First-principles data

r2SCAN predicts that Zn2Ru(CN)6 (P-31m) has a crystal density of 3.18 g/cc, a formation energy ΔEcp relative to the most competing phases of 204 meV/atom and a cohesive energy per atom of 5.45 eV per atom.
r2SCAN predicts that YRe3B2 (P6/mmm) has a crystal density of 13.42 g/cc, a cohesive energy per atom of 6.74 eV per atom and a D(EF) of 0.617 per eV per atom.
r2SCAN predicts that NiThSe3 (Pnma) has a crystal density of 7.80 g/cc, a formation energy ΔEcp relative to the most competing phases of 21 meV/atom and a cohesive energy per atom of 4.98 eV per atom.
r2SCAN+U predicts that yttrium borate (Cmcm) has a crystal density of 4.01 g/cc.